Relaxed structures from a DFT study of gaseous Ti(NMe2)3(SMe); name: tris(dimethylamido)(methanethiolato)titanium

They can include metastable forms and fragments. An ion may have rearranged or come apart. Learned potentials proposed many of the starting structures.

The neutral form of Ti(NMe2)3(SMe) (7 C, 21 H, 3 N, 1 S and 1 Ti atoms, singlet), relaxed in ωB97X-D3(BJ):
33
pbc="F F F"
Ti -0.11 0.197 0.239
C 0.902 1.082 2.652
N 1.182 1.109 1.227
C 2.32 1.917 0.855
H 0.696 2.095 3.045
H 1.743 0.65 3.226
H 0.006 0.468 2.857
H 2.458 1.892 -0.236
H 3.249 1.544 1.326
H 2.186 2.971 1.165
C 0.723 -2.359 1.627
N -0.107 -1.623 0.7
C -1.198 -2.401 0.146
H 1.529 -1.714 2.007
H 1.191 -3.234 1.137
H 0.14 -2.733 2.491
H -1.891 -2.759 0.93
H -1.787 -1.793 -0.562
H -0.824 -3.283 -0.411
C 0.198 1.674 -2.153
N 0.243 0.332 -1.598
C 0.519 -0.694 -2.579
H -0.588 1.766 -2.927
H -0.03 2.409 -1.365
H 1.164 1.954 -2.617
H -0.254 -0.715 -3.373
H 0.547 -1.681 -2.096
H 1.495 -0.528 -3.073
C -3.214 0.639 -0.626
S -2.137 1.27 0.695
H -3.68 -0.314 -0.336
H -2.658 0.496 -1.565
H -4.014 1.371 -0.807

The cation of Ti(NMe2)3(SMe) (7 C, 21 H, 3 N, 1 S and 1 Ti atoms, charge +1, doublet), relaxed in ωB97X-D3(BJ):
33
pbc="F F F"
Ti 0.027 0.189 0.368
C -0.694 -2.4 0.606
N -1.27 -1.105 0.261
C -2.686 -1.134 -0.061
H -0.81 -3.121 -0.222
H -1.16 -2.826 1.51
H 0.39 -2.302 0.812
H -3.055 -0.119 -0.26
H -3.264 -1.547 0.784
H -2.879 -1.763 -0.948
C -1.363 1.953 -1.345
N -0.494 1.868 -0.176
C -0.123 3.157 0.392
H -0.89 2.561 -2.135
H -2.333 2.411 -1.087
H -1.556 0.95 -1.762
H -1.021 3.698 0.737
H 0.543 3.016 1.255
H 0.388 3.781 -0.362
C 1.298 -1.083 -2.225
N 1.455 -0.193 -1.104
C 2.701 0.531 -1.059
H 0.385 -1.683 -2.123
H 1.238 -0.487 -3.155
H 2.179 -1.742 -2.322
H 2.903 1.012 -2.032
H 3.525 -0.178 -0.858
H 2.688 1.285 -0.261
C 0.736 -1.058 3.433
S 1.169 0.3 2.311
H 1.3 -1.963 3.173
H -0.342 -1.261 3.406
H 1.014 -0.747 4.448

The anion of Ti(NMe2)3(SMe) (7 C, 21 H, 3 N, 1 S and 1 Ti atoms, charge -1, doublet), relaxed in ωB97X-D3(BJ):
33
pbc="F F F"
Ti -0.068 -0.323 0.275
C 2.652 0.313 -0.818
N 1.535 -0.596 -0.835
C 1.847 -1.829 -1.509
H 3.557 -0.128 -0.338
H 2.394 1.226 -0.256
H 2.963 0.627 -1.842
H 0.98 -2.509 -1.48
H 2.114 -1.671 -2.581
H 2.708 -2.366 -1.047
C -0.262 2.51 -0.709
N -0.439 1.618 0.407
C -1.219 2.221 1.457
H -1.228 2.856 -1.145
H 0.302 2.011 -1.516
H 0.303 3.432 -0.433
H -0.733 3.134 1.875
H -2.233 2.537 1.116
H -1.356 1.508 2.287
C -1.782 -1.324 -1.973
N -1.561 -1.32 -0.55
C -2.673 -1.884 0.169
H -2.694 -0.756 -2.272
H -0.923 -0.869 -2.497
H -1.909 -2.355 -2.382
H -2.486 -1.845 1.255
H -2.854 -2.951 -0.098
H -3.632 -1.347 -0.026
C 1.422 0.107 3.135
S 0.247 -1.14 2.524
H 1.585 -0.025 4.218
H 1.048 1.127 2.961
H 2.397 0.012 2.631

The neutral form of Ti(NMe2)2(SMe) (5 C, 15 H, 2 N, 1 S and 1 Ti atoms, doublet), relaxed in ωB97X-D3(BJ):
24
pbc="F F F"
Ti -0.134 -0.525 -0.032
C -1.425 1.961 1.13
N -0.531 1.313 0.196
C 0.154 2.232 -0.693
H -2.237 2.509 0.612
H -0.887 2.687 1.77
H -1.891 1.215 1.794
H 0.793 1.68 -1.406
H 0.806 2.937 -0.141
H -0.558 2.83 -1.294
C 1.838 -2.482 -0.52
N 1.652 -1.049 -0.357
C 2.882 -0.294 -0.436
H 0.871 -3.011 -0.442
H 2.506 -2.899 0.257
H 2.267 -2.729 -1.51
H 3.372 -0.41 -1.422
H 2.688 0.778 -0.276
H 3.606 -0.62 0.336
C -3.261 -1.143 0.497
S -1.753 -2.156 0.378
H -3.574 -1.052 1.547
H -3.122 -0.136 0.08
H -4.063 -1.638 -0.067

The cation of Ti(NMe2)2(SMe) (5 C, 15 H, 2 N, 1 S and 1 Ti atoms, charge +1, singlet), relaxed in ωB97X-D3(BJ):
24
pbc="F F F"
Ti 0.314 -0.563 0.263
C -0.155 0.262 2.959
N -0.104 0.667 1.549
C -0.438 2.074 1.343
H 0.543 0.875 3.552
H 0.122 -0.796 3.071
H -1.173 0.4 3.358
H -1.409 2.298 1.812
H -0.522 2.309 0.273
H 0.327 2.727 1.794
C 0.946 -1.043 -2.486
N 0.772 -0.039 -1.43
C 1.029 1.323 -1.893
H 0.757 -2.054 -2.098
H 1.977 -1.012 -2.875
H 0.251 -0.841 -3.318
H 2.028 1.377 -2.354
H 0.281 1.626 -2.645
H 1.006 2.037 -1.059
C -1.404 -2.313 -0.012
S 0.182 -2.751 0.754
H -1.548 -2.818 -0.976
H -2.237 -2.532 0.668
H -1.542 -1.211 -0.249

The anion of Ti(NMe2)2(SMe) (5 C, 15 H, 2 N, 1 S and 1 Ti atoms, charge -1, triplet), relaxed in ωB97X-D3(BJ):
24
pbc="F F F"
Ti 0.092 -0.366 0.875
C -1.534 2.144 1.372
N -0.358 1.568 0.772
C 0.439 2.556 0.098
H -2.19 2.644 0.62
H -1.295 2.917 2.139
H -2.135 1.36 1.862
H 1.34 2.095 -0.342
H 0.788 3.368 0.78
H -0.112 3.062 -0.731
C 2.094 -2.408 0.193
N 1.53 -1.157 -0.248
C 2.027 -0.764 -1.535
H 1.654 -2.713 1.16
H 3.198 -2.362 0.339
H 1.9 -3.241 -0.523
H 1.828 -1.528 -2.324
H 1.549 0.174 -1.865
H 3.131 -0.594 -1.541
C -2.853 -1.323 -0.328
S -1.909 -1.707 1.182
H -3.872 -1.74 -0.257
H -2.938 -0.234 -0.474
H -2.371 -1.751 -1.221
